Computed values

Formula  System  Functional  Remark  Intrinsic-atomic-orbital (IAO) charge of Al (ground state) [e]
a-Al2O3/a-SiO2 stack  Al atom (bonded to 3 O at 1.72 to 1.97 Å and 1 Al at 2.57 Å; 2.6 Å from the defect's centre; 0.7 Å into the amorphous Al2O3 from the interface) at an O vacancy with added H (charge -1; 1.4 Å into the amorphous Al2O3 from the interface) in a stack  HSE06  one small model of the interface; includes a wider rearrangement of the stack  0.88
Al2O3 on As-terminated In0.5Ga0.5As(001)  Al atom (bonded to 2 O at 1.70 to 1.85 Å and 2 As at 2.43 to 2.52 Å; 2.1 Å from the defect's centre; 0.9 Å into the amorphous Al2O3 from the interface) at an O vacancy (charge 0; 1.0 Å into the amorphous Al2O3 from the interface) in a stack  HSE06  one small model of the interface; the alloy is an ordered stand-in; includes a wider rearrangement of the stack  0.93
o-Hf0.5Zr0.5O2(100) on a-Al2O3  Al atom (bonded to 5 O at 1.80 to 1.90 Å; 2.3 Å from the defect's centre; 0.8 Å into the amorphous Al2O3 from the interface) at an O vacancy (charge 0; at the interface) in a stack  HSE06  one small model of the interface; the alloy is an ordered stand-in  1.14
a-Al2O3/a-InGaZn4O7 stack  Al atom (bonded to 4 O at 1.74 to 1.89 Å; 2.6 Å from the defect's centre; 2.2 Å into the amorphous Al2O3 from the interface) at interstitial O (charge 0; 1.4 Å into the amorphous Al2O3 from the interface) in a stack  HSE06  one small model of the interface; includes a wider rearrangement of the stack; atoms move off their sites  1.37